First-principles data

According to r²SCAN+D3(BJ), Mo2ReS8Ta (P2/m, No. 10) (under 4.5 GPa) has a longest S bond length in the first coordination shell of 2.428 angstrom and a dilatation ΔV/V of -7.150 %.